Simulation summary

When HgZn4Te5 [R3m] (+3% uniaxial strain along [1-100]) is calculated with Stillinger-Weber (force field) (remark: without LO-TO splitting), the top zone-centre optical mode is 273 cm⁻¹.